Simulation summary

crystal	system	theory	remark	result
O-deficient orthorhombic Pca2_1 Hf0.5Zr0.5O2 with uncompensated vacancies on 3.12% of the O sites	(111) film with εxx = εyy = 0% in the film plane, one Hf16Zr16O62 SQS supercell, homogeneous reversal, former spacer layers carrying the polarization afterwards and former polar layers acting as spacers	r2SCAN	the same calculation in r2SCAN+rVV10 missed its lab check; real films switch at far lower fields	Ec,int from the path's maximum slope, forward direction 14.7 MV/cm; intrinsic switching field from the maximum slope of the energy path, backward 11.1 MV/cm
reaction WO2Cl2* + Si* → WO2Cl* + SiCl* on Si-terminated tetragonal WSi2(112) precovered with 12.9 O per nm²	simulation cell of 1.24 nm² in the surface plane	rev-vdW-DF2	this method puts whole depositions too far uphill; the surface itself rearranges; an adsorbed state may be short-lived; it may split as it lands; the layer rearranges into a higher form than its reference, and a lower one may exist; may include a further rebuilding of the surface	reaction energy with each species adsorbed separately -0.73 eV
a-Ga-Zn-O (cation ratio Ga:Zn = 1:1)	O atom (bonded to 1 Ga and 2 Zn; 3.12 Å from the defect) at an O vacancy (charge 0; the missing O was bonded to 2 Ga and 1 Zn; nearest metals Ga at 1.4 Å, Zn at 1.9 Å, Ga at 2.0 Å, Ga at 3.3 Å and Ga at 3.4 Å)	r2SCAN	not checked against measurements; a learned potential made the glass; with the core hole its sign may differ	initial-state O 1s core-level shift (CLS) from the mean O binding energy in the defect-free film -0.48 eV; ΔEB(O 1s, initial state) with respect to the same site in the defect-free cell -0.13 eV
bare InAs(110)	etch step CF3I(g) → CF3 (on 1 In) + I (on 1 As) (CF3I breaking its C-I bond), 1.57 nm² cell	ωB97M-V//r2SCAN+rVV10	not checked against measurements	activation energy Ea, referenced to the adsorbed state 1.27 eV; transition-state energy relative to the separated reactants 0.72 eV; reverse barrier 1.42 eV